First-principles data

YSc3AlInAs6 (space group Pmm2, No. 25), neutral V_As (site 3 of 6), 24-atom host supercell by DFT (PBEsol) -> average outward movement of the atoms coordinating the defect site -0.217 Å, maximum host-atom displacement 0.922 Å